compound; case; functional; remark; result
Pca2₁ Hf0.25Zr0.75O2 with 6.25% Sc on cation sites, compensated by vacancies on 1.56% of O sites; 0 GPa, Zr23Hf7Sc2O63 quasirandom supercell, single configuration, single domain, 1-axis on the long axis, 3-axis on the polarization vector as defined from cubic fluorite; DFT (LDA); not checked against measurements; "elastic constant C11 393 GPa; elastic constant C22 390 GPa; elastic constant C33 384 GPa; elastic constant C23 135 GPa; elastic constant C13 130 GPa; elastic constant C12 164 GPa"
Al–Mn pair (neutral atoms, isolated); energy: CM frame, scattering: classical, potential: repulsive part, state: lowest found; scalar-relativistic ωB97M-V; not checked against measurements; "transport cross-section σtr at E = 100 eV 2.97 Å²; transport cross-section σtr at E = 300 eV 1.73 Å²; transport cross-section σtr at E = 1000 eV 0.789 Å²; transport cross-section σtr at E = 3000 eV 0.359 Å²"
amorphous InGaZnO4 of low density (4.75 g/cm³); "Zn atom (neighbours O at 1.85, 1.86 and 2.00 Å; nearest metal Ga at 3.13 Å; 4.3 Å from the defect) at interstitial H (charge 0; as H on metal; nearest metals In at 1.8 Å, Ga at 3.0 Å, Ga at 3.6 Å, Zn at 3.6 Å and Zn at 4.3 Å)"; DFT-r2SCAN; "a learned potential made the glass; the structure isn't a minimum in HSE06; this form is never the stable one in HSE06"; "spin-up minus spin-down s-electron count in the atomic PAW sphere -0.003 electrons; on-site p spin magnetisation within the PAW radius 0.003 electrons; l = 2 spin population in the atom's PAW augmentation sphere 0.018 electrons"
Li–Na pair (neutral atoms, isolated); energy: CM frame, scattering: classical, potential: repulsive part, state: lowest found; scalar-relativistic Hartree-Fock; not checked against measurements; "transport cross-section σtr at E = 100 eV 1.25 Å²; transport cross-section σtr at E = 300 eV 0.540 Å²; transport cross-section σtr at E = 1000 eV 0.167 Å²; transport cross-section σtr at E = 3000 eV 0.0506 Å²"